According to HSE06@PBE, monoclinic GeSi2N4 [Pm] (-0.75% biaxial strain parallel to (010)) has a calculated E_g^dir of 5.221 eV.
At the DFT-LDA level, orthorhombic In3Sb2As [C222] shows an enthalpy of formation of -0.13 eV per atom.
According to GGA-PBEsol, tetragonal Zn3SSe2 [I-4m2] (under uniaxial strain of -1% in the [001] direction) has a mean transverse normal strain of 0.382 %.
At the GFN1-xTB (tight binding) level, Al4P3As [R3m] (-3% uniaxial strain along [1-100]) shows a ΔE vs. the undeformed cell of 5.836 meV/atom and a tension-positive uniaxial stress of -2.864 GPa.
At the PBE+D3(BJ) level, HfZrS3Se [P3m1] (remark: doubtful) shows a mean electronic dielectric constant ε_∞ of 11.08 and a direction-averaged n(0) of 3.329.
At the GGA-PBEsol level, cubic BiAuK2I6 [Fm-3m] (using the K2AgBiI6 cell parameters) shows an average distance from each atom to its closest neighbor of 3.166 Å and an average nearest-neighbor distance at the 6-coordinate Au site of 2.886 Å.
At the PET-OMat-S+D3(BJ) (machine-learned potential) level, rhombohedral ZnGaInO4 [R3m] (-1.6% biaxial strain parallel to (0001)) shows a ΔE vs. the undeformed cell of 5.222 meV/atom and an avg. in-plane stress (+ = tension) of -4.455 GPa.
According to PET-MAD-S 1.6 (machine-learned potential), Cs2NaBr3 [P-3m1] (on the lattice of Cs2NaCl3) has a softest optical mode frequency at q = 0 (negative if unstable) of 53.72 cm⁻¹.
At the r2SCAN+D3(BJ) level, triclinic ordered Ta0.5Nb0.5WS4 [P1] (-2% biaxial strain parallel to (100)) shows a largest Ta–ligand distance in the first coordination shell of 2.446 Å and a perpendicular strain ε_⊥ along the (100) normal of 0.462 %.
At the GGA-PBEsol level, rhombohedral InAuSeTe [R3m] shows a mean atomic volume of 29.6 A^3/atom.
According to GGA-PBEsol, rhombohedral PbZnAg4Li2 [R-3m] has a calculated energy gap of 0.00 eV.
At the SevenNet-0 (machine-learned potential) level, hexagonal MoNbN2 [P-6m2] (remark: without LO-TO splitting) shows a highest optical phonon frequency at Γ of 480 cm⁻¹.